Simulation summary

Calculations on an O atom (neighbours Ga at 1.80 Å (which has 4 O), Ga at 1.87 Å (5 O), Ga at 1.88 Å (5 O)) in amorphous GaZnO_x (Ga/Zn = 1/1) (defect-free, quenched sample 2, 1 eV broadening, energy scale calibrated to ZnO's measured peak) with r2SCAN with half a core hole (remark: not checked against measurements; a learned potential made the glass) yield a maximum cross-section σ_max of the 1st of 3 O K-edge absorption peaks of 0.94 Mb, an O K-edge XAS peak cross-section (peak 2 of 3) of 1.15 Mb and an O K-edge absorption cross section at the 3rd of 3 peaks of 1.00 Mb. With LAK with a full core hole on r2SCAN geometries, we obtain for an O atom (of a hydroxyl; neighbours Zn at 1.97 Å (which has 4 O), In at 2.12 Å (4 O), In at 2.49 Å (6 O); H at 0.975 Å; 0.97 Å from the defect) at interstitial H (charge +1; as a hydroxyl; nearest metals Zn at 2.4 Å, In at 2.6 Å, In at 2.9 Å, In at 3.1 Å and Ga at 3.2 Å) in amorphous InGaZnO4 of low density (5.24 g/cm³) (1 eV broadening, energy scale calibrated to ZnO's measured peak) (remark: not checked against measurements; a learned potential made the glass) a maximum cross-section σ_max of the 1st of 2 O K-edge absorption peaks of 1.31 Mb and an O K-edge XAS peak cross-section (peak 2 of 2) of 0.58 Mb.